Computed values

compound  space group  functional  remark  electron band mass [m_0]
CdCaOTe  No. 186  AM05  -  0.17
YLaKRbO₄  No. 10  LDA  -  0.64
SrSiAs₂  No. 122  r²SCAN+D3(BJ)  -  0.39
Au₅CuAs₂  No. 139  PBEsol  -  0.08
SnIrTa  No. 216  rev-vdW-DF2  -  0.28
Zn₂Cd₂BeTe₅  No. 160  HSE06  -  0.13
Al₂MgSe₄  No. 82  r²SCAN+D3(BJ)  -  0.32
ScRhZn2Cd2  Imm2  r²SCAN  doubtful: the gap is so narrow that the bands may be inverted  0.93
Zn₃CdMg₂S₆  No. 156  PBEsol  -  0.24
Sr2BaBN3  P4/mmm  HLE17  -  0.41
Sn₂ZrHfS₈  No. 8  r²SCAN+D3(BJ)+SOC  doubtful  0.62
Al₃As₂Sb  No. 156  PBEsol  doubtful  0.10
BiSb3P4S4  P1  optB88-vdW  doubtful  0.33
TlTeO₃F  No. 11  PBEsol  -  0.80
Cd₂YSbO₆  No. 146  MGGAC  -  0.31
GaAlB2N4  R3m  mBJ  -  0.45
RbSnS2F  P21/m  WC  -  0.58
Sb₂InGaS₆  No. 146  SCAN+rVV10  -  9.21
Ag₃CuCs₄Po₄  No. 121  r²SCAN+D3(BJ)-ATM  -  0.13
RhNaSe₂  No. 166  LDA  -  0.24
SrRbCO₃F  No. 187  PBEsol  -  0.56
LuAs2O4Cl  P4/mmm  PBEsol+D3  -  0.25
Al₂CaS₄  No. 97  r²SCAN  doubtful  0.56
Cs₂H₂FBr₃  No. 42  PBEsol  -  0.39